Calculated properties

crystal, system, functional, remark, result
perovskite SrTiO3 with 1 Zn and 2 Nb both substituting for Ti per 8 formula units, "most favorable arrangement found, P1 symmetry, no external stress", DFT (PBEsol), not checked against measurements; functionals give different space groups, "lowest zone-centre optical mode frequency (40-atom cell, LO–TO splitting neglected) 30 cm⁻¹; highest zone-centre optical phonon frequency in the 40-atom cell without LO-TO splitting 823 cm⁻¹"
"rs-MgO (16-f.u. supercell, 8 Mg replaced with Sr)", "single SQS, zero stress, space group P1", DFT (PBEsol), not checked against measurements, "lowest zone-centre optical mode frequency (32-atom cell, LO–TO splitting neglected) 74 cm⁻¹; highest zone-centre optical phonon frequency in the 32-atom cell without LO-TO splitting 566 cm⁻¹"